{"formula": "InP", "case": "carbon–phosphorus defect pair (C_{P}–P_{In}), charge 0, spin 1/2, about Cs symmetry, nucleus: P with 1 C at 1.79 Å and 2 P at 2.37 to 2.38 Å, part of the defect, 2.6 Å from the atom with the most spin", "xc": "PBEsol on HSE06 geometries", "Voronoi spin population of the atom [electrons]": 0.145}
{"formula": "4H-SiC", "sg": "P63mc", "case": "C on Si's site next to vanadium (V, which isn't a vacancy) on Si's site, 4H polytype, charge 0, spin 1/2, on the quasi-cubic site of Si and the quasi-cubic site of Si, about C1 symmetry, nucleus: C with 4 C at 1.62 to 1.67 Å, part of the defect, 3.07 Å from the atom with the most spin", "xc": "r2SCAN on HSE06 geometries", "Voronoi spin population of the atom [electrons]": 0.019}
{"formula": "diamond (C)", "case": "magnesium–vacancy pair (Mg_{C}–V_{C}), charge -2, spin 1, about D3d symmetry, nucleus: C with 4 C at 1.50 to 1.55 Å, 1.5 Å from the atom with the most spin, mean of 6 alike", "xc": "r2SCAN on HSE06 geometries", "Voronoi spin population of the atom [electrons]": -0.004}
{"formula": "monoclinic HfO2", "sg": "P2_1/c", "case": "carbon–lanthanum defect pair (C_{O}–La_{Hf}), charge -2, spin 1/2, on the O site with 4 Hf at a mean 2.20 Å, about C1 symmetry, nucleus: Hf with 6 O at 2.05 to 2.34 Å and 1 C at 2.15 Å, 2.15 Å from the atom with the most spin", "xc": "r2SCAN on HSE06 geometries", "Voronoi spin population of the atom [electrons]": 0.016}
{"formula": "hexagonal La2O3", "sg": "P-3m1", "case": "F on O's site next to Zr on La's site, charge -1, spin 1/2, on the O site with 6 La at a mean 2.73 Å, about C1 symmetry, nucleus: F with 5 La at 2.61 to 2.93 Å and 2 O at 2.94 to 2.98 Å, part of the defect, 2.77 Å from the atom with the most spin", "xc": "r2SCAN on HSE06 geometries", "remark": "the cell is far too small for this state", "Voronoi spin population of the atom [electrons]": 0.001}
{"formula": "GaAs", "case": "tantalum substitutional on gallium, charge +1, spin 1/2, about D2d symmetry, nucleus: Ga with 4 As at 2.44 to 2.48 Å, 4.05 Å from the atom with the most spin, mean of 8 alike", "xc": "HSE06", "Voronoi spin population of the atom [electrons]": 0.016, "Ns↑ − Ns↓ in the atom's PAW sphere [electrons]": 0.006, "p-orbital spin population in the atom's PAW sphere [electrons]": 0.010}
{"formula": "C-type Y2O3", "case": "zirconium substitutional on yttrium, charge 0, spin 1/2, on the Y site with 6 O at a mean 2.28 Å, about C3 symmetry, nucleus: Y with 6 O at 2.24 to 2.34 Å, 3.81 Å from the atom with the most spin, mean of 3 alike", "xc": "r2SCAN on HSE06 geometries", "Voronoi spin population of the atom [electrons]": 0.052}
{"formula": "alpha-quartz SiO2", "sg": "P3_221", "case": "tin–tin defect pair (Sn_{Si}–Sn_{Si}), charge -1, spin 1/2, about C1 symmetry, nucleus: Sn with 4 O at 1.94 to 2.03 Å, part of the defect, 2.03 Å from the atom with the most spin", "xc": "r2SCAN on HSE06 geometries", "remark": "a lower, rearranged state exists", "Voronoi spin population of the atom [electrons]": 0.232}
{"formula": "Si", "case": "gold–chromium defect pair (Au_{Si}–Cr_{i}), charge -1, spin 2, about Cs symmetry, nucleus: Au with 4 Si at 2.32 to 2.48 Å and 1 Cr at 2.59 Å, part of the defect, 2.59 Å from the atom with the most spin", "xc": "HSE06", "remark": "sensitive to the k-mesh", "Voronoi spin population of the atom [electrons]": -0.101, "Ns↑ − Ns↓ in the atom's PAW sphere [electrons]": 0.003, "p-orbital spin population in the atom's PAW sphere [electrons]": -0.058, "d-projected spin magnetization within the atom's PAW sphere [electrons]": -0.015}
{"formula": "Ge", "case": "bismuth–phosphorus defect pair (Bi_{Ge}–P_{Ge}), at the measured lattice, charge +1, spin 1/2, about Cs symmetry, nucleus: Ge with 3 Ge at 2.43 Å and 1 Bi at 2.70 Å, 4.48 Å from the atom with the most spin", "xc": "DD-PBE0 on HSE06 geometries", "remark": "this charge is never the stable one", "Voronoi spin population of the atom [electrons]": 0.057}
{"formula": "wurtzite GaN", "sg": "P63mc", "case": "Ta on Ga's site, charge +1, spin 1/2, about Cs symmetry, nucleus: Ta with 4 N at 1.98 to 2.05 Å, part of the defect and with the most spin", "xc": "HSE06", "Voronoi spin population of the atom [electrons]": 0.689, "Ns↑ − Ns↓ in the atom's PAW sphere [electrons]": 0.122, "d-projected spin magnetization within the atom's PAW sphere [electrons]": 0.657}
{"formula": "ZnO", "case": "copper–silicon defect pair (Cu_{Zn}–Si_{Zn}), charge +2, spin 1/2, about C1 symmetry, nucleus: Cu with 3 O at 1.88 to 1.89 Å, part of the defect and with the most spin", "xc": "HSE06", "Voronoi spin population of the atom [electrons]": 0.766, "Ns↑ − Ns↓ in the atom's PAW sphere [electrons]": 0.006, "p-orbital spin population in the atom's PAW sphere [electrons]": 0.010, "d-projected spin magnetization within the atom's PAW sphere [electrons]": 0.743}
{"formula": "MgO", "case": "titanium–vacancy defect pair (Ti_{Mg}–V_{O}), charge 0, spin 1, about C4v symmetry, nucleus: Ti with 5 O at 2.14 to 2.27 Å, part of the defect and with the most spin", "xc": "HSE06", "Voronoi spin population of the atom [electrons]": 1.657, "Ns↑ − Ns↓ in the atom's PAW sphere [electrons]": 0.015, "p-orbital spin population in the atom's PAW sphere [electrons]": 0.018, "d-projected spin magnetization within the atom's PAW sphere [electrons]": 1.483}
{"formula": "beta-Si3N4", "case": "silicon–titanium defect pair (Si_{N}–Ti_{Si}), charge +3, spin 1, on the N site with 3 Si at a mean 1.74 Å, about Cs symmetry, nucleus: Si with 4 N at 1.67 to 1.88 Å and 1 Si at 2.50 Å, 2.95 Å from the atom with the most spin", "xc": "r2SCAN on HSE06 geometries", "Voronoi spin population of the atom [electrons]": 0.003}
{"formula": "bixbyite In2O3", "case": "gallium–zinc defect pair (Ga_{In}–Zn_{In}), charge 0, spin 1/2, on the In site with 6 O at a mean 2.18 Å and the In site with 6 O at a mean 2.19 Å, about C1 symmetry, nucleus: In with 6 O at 2.13 to 2.27 Å, 4.83 Å from the atom with the most spin", "xc": "PBEsol on HSE06 geometries", "remark": "a lower, rearranged state exists", "Voronoi spin population of the atom [electrons]": 0.002}
{"formula": "AlN", "case": "hafnium–hydrogen defect pair (Hf_{Al}–H_{i}), charge +1, spin 1/2, about Cs symmetry, nucleus: Al with 4 N at 1.88 to 1.90 Å, 3.63 Å from the atom with the most spin", "xc": "r2SCAN on HSE06 geometries", "remark": "this charge is never the stable one", "Voronoi spin population of the atom [electrons]": 0.004}